Computed values

formula	symmetry	theory	modulus of elasticity in shear [GPa]	Young modulus [GPa]
Ba2 Br4 F2 Zn1	Pm	DFT (r2SCAN)	14	37
B2 Ga1 V2	Pmmn	DFT (r2SCAN)	153	368
Rb2PtBr4	P4/mmm	r²SCAN+rVV10	8	20
CsCl-type LaAg	Pm-3m	DFT (r2SCAN)	18	49
rock-salt CaS	-	DFT (r2SCAN)	43	105
CaGdZn2Ge2	P-3m1	DFT (r2SCAN)	49.9	120
Gd1 Mo1 N2 S1	Cmcm	DFT (PBE)	79	194
Cd1 N1 Y3	Pm-3m	DFT (r2SCAN)	65.9	158
spinel Ni3S4	-	DFT (r2SCAN)	51	132
B6 Mg2 Ti1	P6/mmm	DFT (PBE)	169	386
Ni2 Si2 Ta1 Zr1	P-62m	DFT (r2SCAN)	109	276
Gd3 N1 Pb1	Pm-3m	DFT (r2SCAN)	51.4	129